optB88-vdW//r2SCAN+rVV10 run on TiN(111), with a full layer of O in the places of the next N, and H on one O in three, reaction Mo(C6H6)2 → Mo(C6H6)* + C6H6, 0.93 nm² cell (remark: r2SCAN+rVV10 missed its lab check on barriers; a lower path may exist; a structure isn't fully relaxed) finished: reaction barrier from the adsorbed state = 1.67 eV, transition-state energy relative to the separated reactants = 0.56 eV